Computed values

Si (Fd-3m), ordered alloy with C substituting for 1 of 16 Si atoms, neutral Si<sub>15</sub>C supercell, space group F-43m, (111)[11-2] shear, all other stress components relaxed by r2SCAN meta-GGA => bond length d of the most stretched Si–Si pair at a shear strain of 17.5% 2.448 angstrom, bond length d of the most stretched Si–Si pair at a shear strain of 21% 2.471 angstrom, bond length d of the most stretched Si–Si pair at a shear strain of 24.5% 2.500 angstrom, bond length d of the most stretched Si–Si pair at a shear strain of 28% 2.528 angstrom, bond length d of the most stretched Si–Si pair at a shear strain of 31.5% 2.560 angstrom, bond length d of the most stretched Si–Si pair at a shear strain of 35% 2.591 angstrom